Computed values

We ran rev-vdW-DF2 on CC(C)NH2(ads) on Co(0001) and found that its d_min(C–Co), adsorbate C to surface Co is 1.87 Å, its C–C bond length in the adsorbate is 1.44 Å, its d_C–N of the adsorbed species is 1.36 Å and its d_N–H of the adsorbed species is 1.02 Å.